Simulation summary

Formula  Symmetry  Theory  Result
rhombohedral zinc manganese iron oxide (Zn11Mn6Fe6O32)  R32  r2SCAN+U  theoretical density 5.42 g/cm^3; decomposition energy (negative if stable) 17 meV/atom
orthorhombic zinc beryllium fluoride (ZnBeF4)  Cmcm  DFT (r2SCAN)  theoretical density 3.81 g/cm^3; decomposition energy (negative if stable) 34 meV/atom; atomisation energy per atom 4.48 eV atom⁻¹